First-principles data

1. model SiOCH: methylated a-SiO2, 2.8 Si-CH3 nm⁻², 1.4 OH nm⁻², reaction C2H3O2* + NH3 → AcOH + NH2* at a full inhibitor layer of acetic acid (bound by AcOH + OH* → C2H3O2* + H2O; 0.7 per nm²), 1.45 nm² periodic slab, gas held at 10 Pa: transition-state theory on ωB97M-V//r2SCAN+rVV10 (remark: r2SCAN+rVV10 missed its lab check on layers' densities and losses; one patch of a glass that a learned potential made; the slab may have a lower form) Arrhenius activation energy of the reaction from the adsorbed state (250 °C) 0.64 eV, log10 of the rate constant of the reaction from the adsorbed state in s⁻¹ (250 °C) 6.4, log10 of the reverse rate constant in s⁻¹ (250 °C) 7.6, log10 of the reaction probability per collision (250 °C) -8.8